{"formula": "Si₁₁Ge", "sg": "C2, monoclinic", "xc": "LDA", "mean electron mass [m_e]": 0.21}
{"formula": "PbSnSSe", "sg": "Cm", "xc": "GW (G0W0@r2SCAN)", "calculated widest gap near the Fermi level [eV]": 0.995, "calculated gap between filled and empty levels [eV]": 0.995}
{"formula": "LaSe₂ (lanthanum diselenide)", "sg": "P2₁/c, monoclinic", "case": "(001) surface plane, 12.6 Å slab", "xc": "HSE06", "ionization energy [eV]": 5.2}
{"formula": "TaSi₂ (tantalum disilicide)", "sg": "P3₂12, trigonal", "case": "Ir(Si), 1/18 substitution", "xc": "r2SCAN", "lattice constant a [Å]": 4.781, "lattice constant c [Å]": 6.618, "mean distance from the doped site to its 14 nearest neighbours [Å]": 2.844, "change in volume per atom [%]": 1.110}
{"formula": "CaSO₄ (calcium sulfate)", "sg": "I4₁/a, tetragonal", "case": "In(Ca), 1/8 substitution", "xc": "r2SCAN", "lattice constant a [Å]": 4.860, "lattice constant c [Å]": 11.68, "mean distance from the doped site to its 8 nearest neighbours [Å]": 2.530, "change in volume per atom [%]": 0.889}
{"formula": "NbNi₂", "sg": "Cmcm, orthorhombic", "case": "(100) surface plane, 7.8 Å slab", "xc": "PBEsol", "mean distance to the nearest neighbour [Å]": 2.522, "distance between the film's outermost nuclei [Å]": 6.325, "shortest distance between two atoms [Å]": 2.519}
{"formula": "ScCoGe", "sg": "P6̄2m, hexagonal", "case": "(101̄0) surface plane, 11.0 Å slab", "xc": "LDA", "work function [eV]": 3.8}
{"formula": "Nb₂CuCS₂", "sg": "P3m1, trigonal", "case": "W(Nb) (3-fold site), 1/8 substitution", "xc": "r2SCAN", "density of states within about 0.4 eV of the Fermi level [states/eV per atom]": 0.265}
{"formula": "Cu₃AgNb₄O₁₂", "sg": "P1, triclinic", "xc": "SG4", "mean electron mass [m_e]": 0.95}
{"formula": "Ga₆Al₂Se₅S₃", "sg": "P3m1, trigonal", "case": "neutral V(Se) (site 4 of 5), supercell size: 48 atoms, reference: pure elements", "xc": "HSE06+D3(BJ)", "remark": "doubtful: it includes the strain energy of another functional's geometry", "defect formation energy [eV]": 3.2}
{"formula": "In₃GaAl₄SbAs₇", "sg": "Pm, monoclinic", "xc": "MACE-MPA-0 (machine-learned potential)", "shear modulus (Hill average) [GPa]": 24.84, "Young's modulus (Hill average) [GPa]": 65.26, "highest zone-centre vibration of the computed cell [cm⁻¹]": 333.4, "energy of mixing from In3GaAl4Sb8 and In3GaAl4As8 in the Pm structure [meV/atom]": 20.94, "Poisson's ratio (Hill average)": 0.314, "Vickers hardness (empirical estimate) [GPa]": 3.750}
{"formula": "ICl (iodine monochloride)", "sg": "Cm, monoclinic", "case": "neutral I(Cl) (1-fold site), 32-atom supercell, I-rich conditions", "xc": "HSE06+D3(BJ)", "remark": "doubtful: it includes the strain energy of another functional's geometry", "defect formation energy [eV]": -0.8}
{"formula": "CdHg₂S₃", "sg": "Cc, monoclinic", "xc": "PBEsol", "energy of formation [eV/atom]": -0.4}
{"formula": "BaSrHfS₄", "sg": "I4mm, tetragonal", "xc": "HSE06", "calculated band gap [eV]": 1.5}
{"formula": "Ba₂PbF₆", "sg": "Immm, orthorhombic", "case": "(001) surface plane, 19.2 Å slab", "xc": "PBEsol", "calculated band gap [eV]": 4.6}
{"formula": "Ga₃Al₂P₃Sb₂", "sg": "R3m, rhombohedral", "xc": "revTPSS", "density of states within about 0.4 eV of the Fermi level [states/eV per atom]": 0.044}
{"formula": "Sr₃Sn₁₂P₂Se₁₃", "sg": "P1, triclinic", "case": "distant pair", "xc": "vdW-DF3-opt1", "remark": "doubtful: the reference from which the result counts may be unsound", "interaction energy of the pair (negative for attraction) [eV]": 0.000}
{"formula": "inverse Heusler Fe₂CoSi", "sg": "F4̄3m, cubic", "case": "(110) surface plane, 5.9 Å slab", "xc": "HSE06", "remark": "doubtful", "work function [eV]": 4.6}
{"formula": "ScAuIn", "sg": "P6̄m2, hexagonal", "xc": "PBEsol", "remark": "without LO-TO splitting", "top optical phonon [cm-1]": 194}
{"formula": "Sc₂Ni₆Si", "case": "(0001) surface slab, thickness t ≈ 11 Å (ordered-cell indices), Fe substitution at the outermost Ni sites", "xc": "r2SCAN", "density of states within about 0.2 eV of the Fermi level [states/eV per atom]": 0.613, "spin polarisation near the Fermi level [%]": -24.05, "largest spin moment on one atom [μB]": 2.826}
{"formula": "Ru₄RhPt₃", "sg": "P4mm, tetragonal", "case": "(110) surface plane, 9.5 Å slab", "xc": "r2SCAN", "work function [eV]": 5.2}
{"formula": "Mg₅PdAg₄", "sg": "P4/mmm, tetragonal", "case": "(101) surface plane, 12.7 Å slab", "xc": "HSE06", "remark": "doubtful: it includes the strain energy of another functional's geometry", "surface energy [J/m2]": 1.1}
{"formula": "TaMoW₂B₂", "sg": "Cmmm, orthorhombic", "xc": "r2SCAN+SOC", "density of states within about 0.4 eV of the Fermi level [states/eV per atom]": 0.392}
{"formula": "TlInTiF₆", "sg": "Cm, monoclinic", "xc": "r2SCAN", "hole mass (harmonic mean over directions) [m_e]": 2.270}